DFT (LDA) gives a (11-20) film of ZnAlPS (about 13 Å thick (on the ordered crystal's own axes), with Sb for the outermost P) a calculated band gap of 1.53 eV.